DFT results

intermetallic LaSc2Al3 (P4/mmm) was studied in DFT-r2SCAN, where its formation energy equals -0.44 eV/atom.
Within DFT (LDA), iron nickel fluoride (FeNiF6) (R-3) (remark: doubtful: it includes the strain energy of another functional's geometry) is found to have a formation energy of -1.99 eV/atom.
MoWGe2Si2 (Cmmm) was studied in DFT-HSE06 (remark: doubtful: it includes the strain energy of another functional's geometry), where its formation energy equals -0.23 eV/atom.
Mg2CdTi3Ru3Ir3 (Imm2) was studied in SCAN+rVV10, where its formation energy equals -0.59 eV/atom.
Within r2SCAN+rVV10, TiSnSeTe3 (P3m1) is found to have a formation energy of -0.37 eV/atom.
Within DFT-PBEsol, intermetallic La2ScZn (P4mm) is found to have a formation energy of -0.13 eV/atom.
Within DFT (LDA), magnesium scandium oxide (MgSc2O4) (Fd-3m) (remark: doubtful: it includes the strain energy of another functional's geometry) is found to have a formation energy of -3.74 eV/atom.
Within DFT-PBEsol, Au4CuSi (P4/mmm) is found to have a formation energy of 0.04 eV/atom.
Within DFT (LDA), strontium aluminum oxide (Sr2AlO4) (I4/mmm) is found to have a formation energy of -3.10 eV/atom.
Hf2GeSiO8 (Cmm2) was studied in DFT-HSE06, where its formation energy equals -2.88 eV/atom.
rubidium sodium gold oxide (Rb2NaAuO) (P4/mmm) was studied in DFT-PBEsol, where its formation energy equals -0.67 eV/atom.
intermetallic ZnAu2Al (Cm) was studied in DFT-PBEsol, where its formation energy equals -0.31 eV/atom.